Simulation summary

## ordered Cd0.75Hg0.25S0.75Se0.25(010) slab (space group Cm, monoclinic), slab thickness = 6.3 Å
HSE06 results
average nearest-neighbor distance ⟨d_NN⟩: 2.498 Å
slab thickness d between the centres of the outermost atoms: 4.665 Å
minimum nearest-neighbour distance: 2.444 Å